Computed values

Task: estimate the optB88-vdW//rev-vdW-DF2 result for SiHI2 on PF3-covered, Si-terminated CoSi2(111) (PF3 coverage 1.8 nm⁻²) (supercell area of 1.12 nm²) (remark: the same calculation in rev-vdW-DF2 missed its lab check on clean surfaces; an adsorbed state may be short-lived).
Answer: change in adsorption energy relative to the clean surface (positive = weaker binding) -0.05 eV

Task: estimate the rev-vdW-DF2 result for NH2NH on Rh(211) with 1.7 preadsorbed MeCp ligands per nm² (supercell area of 1.78 nm²) (remark: this method missed its lab check on clean surfaces; the layer has a lower arrangement that the search missed; the clean surface was searched harder than the layer; the clean surface's cell may differ in width).
Answer: change in adsorption energy relative to the clean surface (positive = weaker binding) 0.24 eV